DFT results

| crystal | symmetry | system | method | remark | result |
|---|---|---|---|---|---|
| VW | Fd-3m | -0.75% biaxial strain parallel to (111) | DFT-r2SCAN | - | cell volume per atom 14.5 Å^3/atom |
| CuIrMg4 | I422 | at 7.5 GPa | vdW-DF-cx | without LO-TO splitting | highest optical phonon frequency at Γ 361 cm-1 |